| compound | system | theory | remark | ΔE_sub [eV] |
|---|---|---|---|---|
| η-Fe₅Si₃ | Ir_Si, substitution level 1/12 | r2SCAN | doubtful: the cells may differ in a second way, such as a distortion that only some of them made, so their differences needn't come from the stated change | 1.21 |